Calculated properties

r2SCAN+rVV10 predicts that Mg4Cd4O(O2)F12 (20-25) in R3m (remark: perhaps lowered by a distortion) has a surface energy of 0.85 J/m2.
HSE gives TlGd4Al3Nb2O16 in P2_1/c a computed band gap of 3.87 eV.